Computed values

monoclinic RhRu [C2], +1% equibiaxial strain in (010), other strain components zero; r2SCAN; mean nearest-neighbour distance: 2.672 Å; minimum first-shell distance around Ru: 2.669 Å; longest Ru–neighbour distance in the first coordination sphere: 2.743 Å
GeSi4 [R-3m], +1.5% uniaxial strain along [1-100], other dimensions held; PBE; mean nearest-neighbour distance: 2.379 Å; minimum first-shell distance around Ge: 2.410 Å; longest Ge–neighbour distance in the first coordination sphere: 2.492 Å
Sn4S2TeSe [Pm], on the lattice of Ge4S2TeSe; rVV10; mean nearest-neighbour distance: 2.702 Å; average Sn-site bond length (3 nearest neighbors): 2.756 Å
Bi2Se3 [Pnma], +2% biaxial strain in the (100) plane, other dimensions held; PBE+D3(BJ); mean nearest-neighbour distance: 2.811 Å; minimum first-shell distance around Bi: 2.746 Å; longest Bi–neighbour distance in the first coordination sphere: 3.481 Å
orthorhombic Sn2Cu3Au3 [Amm2], sheared by +1.12% between the [001] and [100] axes; LDA; mean nearest-neighbour distance: 2.611 Å; minimum first-shell distance around Au: 2.632 Å; longest Au–neighbour distance in the first coordination sphere: 3.215 Å
cubic PtIr [Pm-3m], lattice fixed to that of CoPt; PBEsol; mean nearest-neighbour distance: 2.570 Å; average Ir-site bond length (8 nearest neighbors): 2.570 Å
trigonal AlGaIn4N6 [P3m1], +2% uniaxial deformation along [11-20], cell otherwise fixed; LDA; mean nearest-neighbour distance: 2.025 Å; minimum first-shell distance around Al: 1.866 Å; longest Al–neighbour distance in the first coordination sphere: 2.040 Å
MnVSb2Br2 [Pm], on the lattice of MnVAs2Br2; PBEsol; mean nearest-neighbour distance: 2.467 Å; average Sb-site bond length (3 nearest neighbors): 2.545 Å
tetragonal NiCoSi2 [P4/mmm], lattice fixed to that of CoPtSi2; PBEsol; mean nearest-neighbour distance: 2.505 Å; average Ni-site bond length (14 nearest neighbors): 2.698 Å
Co2C [Pnnm], +4.5% shear strain between [001] and [010]; r2SCAN; mean nearest-neighbour distance: 1.867 Å; minimum first-shell distance around C: 1.867 Å; longest C–neighbour distance in the first coordination sphere: 1.909 Å
tetragonal ordered CaCd3Si0.5Ge0.5 [P4mm], -2.4% uniaxial deformation along [001], cell otherwise fixed; PBEsol; mean nearest-neighbour distance: 2.735 Å; minimum first-shell distance around Ge: 2.539 Å; longest Ge–neighbour distance in the first coordination sphere: 2.730 Å
monoclinic ZnCdMgO3 [Cm], sheared by +4.5% between the [010] and [001] axes; PBEsol; mean nearest-neighbour distance: 2.004 Å; minimum first-shell distance around Zn: 1.962 Å; longest Zn–neighbour distance in the first coordination sphere: 1.992 Å